At the r2SCAN+rVV10 level, the neutral point defect $\mathrm{V_{Nb}}$ in SrNbO$_3$ (I4/mcm) (supercell of 30 atoms) shows an electronic density of states near the Fermi level (within about 0.4 eV) of 0.089 states/eV per atom.

At the r2SCAN meta-GGA level, Y$_6$Zn$_5$Sn (Immm) shows an electronic density of states near the Fermi level (within about 0.4 eV) of 0.658 states/eV per atom.

At the optB88-vdW level, TaSn$_3$SSe$_7$ (P3m1) shows an electronic density of states near the Fermi level (within about 0.4 eV) of 0.210 states/eV per atom.

According to vdW-DF-cx, the neutral point defect $\mathrm{V_{Ti}}$ (site 3 of 3) in Ti$_4$Mo$_3$Al$_9$ (P4/mmm) (supercell of 32 atoms) has an electronic density of states near the Fermi level (within about 0.4 eV) of 0.637 states/eV per atom.

At the rev-vdW-DF2 level, the point defect $\mathrm{Zr_{Hf}}$ in HfTi$_5$AlC$_3$ (R3m) (1/4 substitution) shows an electronic density of states near the Fermi level (within about 0.4 eV) of 0.523 states/eV per atom.

According to r2SCAN+rVV10, Ru$_2$B$_3$ (P6$_3$/mmc) has an electronic density of states near the Fermi level (within about 0.4 eV) of 0.202 states/eV per atom.

According to HSE12, the point defect $\mathrm{Ga_{Sn}}$ in CdSnS$_2$ (P4/mmm) (1/8 substitution) has an electronic density of states near the Fermi level (within about 0.4 eV) of 0.126 states/eV per atom.

At the vdW-DF-C09 level, Sr$_2$CuS$_2$O (Immm) shows an electronic density of states near the Fermi level (within about 0.4 eV) of 0.247 states/eV per atom.

At the HSE06 hybrid DFT level, Fe substituting for Nb (7-fold site) in Nb5Se4 (I4/m) (1 in 15) shows an electronic density of states near the Fermi level (within about 0.4 eV) of 0.365 states/eV per atom, a spin polarization P close to the Fermi level of -4.27 %, a net spin magnetisation per cell of 3.425 Bohr magnetons and a largest atomic spin magnetic moment of 3.130 Bohr magnetons.

According to GGA-PBEsol, the neutral point defect $\mathrm{V_{Ir}}$ (10-fold site) in SrIr$_6$SiAs$_3$ (P-6m2) (supercell of 33 atoms) has an electronic density of states near the Fermi level (within about 0.4 eV) of 0.399 states/eV per atom.

According to MS0, Ag2CoIrTe4 (No. 10) has an electronic density of states near the Fermi level (within about 0.4 eV) of 0.199 states/eV per atom.

According to r2SCAN meta-GGA, the neutral point defect $\mathrm{N_{i}}$ in Sc$_3$Zn$_2$Ga (P-3m1) (supercell of 36 atoms) has an electronic density of states near the Fermi level (within about 0.4 eV) of 0.600 states/eV per atom.

According to HSE06 hybrid DFT, the neutral point defect $\mathrm{Sb_{Bi}}$ in BiSbAs$_2$ (Pm) (supercell of 32 atoms) has an electronic density of states near the Fermi level (within about 0.4 eV) of 0.103 states/eV per atom.

At the GGA-PBEsol level, Cu$_4$SiGeTe$_6$ (Cm) shows an electronic density of states near the Fermi level (within about 0.4 eV) of 0.222 states/eV per atom, a shear modulus (VRH average) of 24.22 GPa, an aggregate Young's modulus Y (VRH) of 64.03 GPa, a max. Γ phonon freq. (computed cell) of 338.5 cm⁻¹, a mixing enthalpy with respect to Imm2 Cu$_2$GeTe$_3$ and Imm2 Cu$_2$SiTe$_3$ of -0.960 meV/atom and a ν$_H$ of 0.322.

According to r2SCAN meta-GGA, a neutral W vacancy (site 2 of 3) in Ta2NbW5 (Pmm2) (32-atom cell) has an electronic density of states near the Fermi level (within about 0.4 eV) of 0.788 states/eV per atom.

At the vdW-DF3-opt1 level, the point defect $\mathrm{Al_{Si}}$ in Ba$_2$Ga$_3$Si (Fmmm) (1/4 substitution) shows an electronic density of states near the Fermi level (within about 0.4 eV) of 0.555 states/eV per atom.

At the mBEEF level, Ca$_2$MgAg$_3$Al$_4$ (P-4m2) shows an electronic density of states near the Fermi level (within about 0.4 eV) of 0.478 states/eV per atom.

At the r2SCAN+SOC level, the point defect $\mathrm{As_{N}}$ in Ti$_2$ZnN (P6$_3$/mmc) (1/8 substitution) shows an electronic density of states near the Fermi level (within about 0.4 eV) of 0.532 states/eV per atom.

At the r2SCAN+SOC level, Sc$_2$Pd$_3$Sn$_2$ (R3m) shows an electronic density of states near the Fermi level (within about 0.4 eV) of 0.566 states/eV per atom.

According to HSE12, the point defect $\mathrm{As_{O}}$ in YCu$_2$O$_4$ (C2/c) (1/16 substitution) has an electronic density of states near the Fermi level (within about 0.4 eV) of 0.000 states/eV per atom, a net spin magnetisation per cell of 5 Bohr magnetons and a largest atomic spin magnetic moment of 0.751 Bohr magnetons.

According to GGA-PBEsol, Sn substituting for Ga (next to 3 N) in GaAlNAs (Cm) (1 in 9) has an electronic density of states near the Fermi level (within about 0.4 eV) of 0.121 states/eV per atom.

At the HSE06 hybrid DFT level, Ru$_4$Ag$_2$CuNi$_5$ (Cm) shows an electronic density of states near the Fermi level (within about 0.4 eV) of 0.351 states/eV per atom, a spin polarization P close to the Fermi level of -31.82 % and a largest atomic spin magnetic moment of 1.938 Bohr magnetons.

At the GGA-PBEsol level, the point defect $\mathrm{K_{Bi}}$ (site 2 of 2) in rhombohedral BaBiO$_3$ (R-3) (1/8 substitution) shows an electronic density of states near the Fermi level (within about 0.4 eV) of 0.115 states/eV per atom.

According to rev-vdW-DF2, a neutral V-on-Mo antisite in MoVS2Se2 (P-6m2) (24-atom cell) has an electronic density of states near the Fermi level (within about 0.4 eV) of 0.543 states/eV per atom, a spin polarization P close to the Fermi level of -14.62 %, a net spin magnetisation per cell of 2.691 Bohr magnetons and a largest atomic spin magnetic moment of 0.653 Bohr magnetons.

At the GGA-PBEsol level, MoFe$_2$Co$_2$ (P-1) shows an electronic density of states near the Fermi level (within about 0.4 eV) of 1.086 states/eV per atom, a spin polarization P close to the Fermi level of -36.86 %, a shear modulus (VRH average) of 84.56 GPa, an aggregate Young's modulus Y (VRH) of 226.5 GPa, a largest atomic spin magnetic moment of 2.271 Bohr magnetons and a ν$_H$ of 0.339.

At the MS0 level, NbCr2 (P63/mmc) shows an electronic density of states near the Fermi level (within about 0.4 eV) of 0.987 states/eV per atom.

At the HSEsol level, the neutral point defect $\mathrm{H_{i}}$ in La$_3$ScO (Pm-3m) (supercell of 35 atoms) shows an electronic density of states near the Fermi level (within about 0.4 eV) of 0.734 states/eV per atom.

According to GGA-PBEsol, a neutral In-on-Zn antisite in CaZnIn (P31m) (27-atom cell) has an electronic density of states near the Fermi level (within about 0.4 eV) of 0.556 states/eV per atom.

According to HSE06 hybrid DFT, Au substituting for Pd (site 1 of 3) in Sr2Pd4ZnP3 (C222) (1 in 12) has an electronic density of states near the Fermi level (within about 0.4 eV) of 0.343 states/eV per atom.

At the r2SCAN meta-GGA level, the neutral point defect $\mathrm{H_{i}}$ in MnRh$_6$Pt (Pmmm) (supercell of 32 atoms) shows an electronic density of states near the Fermi level (within about 0.4 eV) of 1.234 states/eV per atom, a spin polarization P close to the Fermi level of -0.11 %, a net spin magnetisation per cell of 0.840 Bohr magnetons and a largest atomic spin magnetic moment of 3.845 Bohr magnetons.

According to BEEF-vdW, the neutral point defect $\mathrm{V_{Sn}}$ (9-fold site) in Pd$_2$Sn (P-62m) (supercell of 27 atoms) has an electronic density of states near the Fermi level (within about 0.4 eV) of 0.403 states/eV per atom.

At the OFR2 level, the point defect $\mathrm{Ge_{P}}$ (6-fold site) in In$_2$PSb (P-1) (1/9 substitution) shows an electronic density of states near the Fermi level (within about 0.4 eV) of 0.320 states/eV per atom.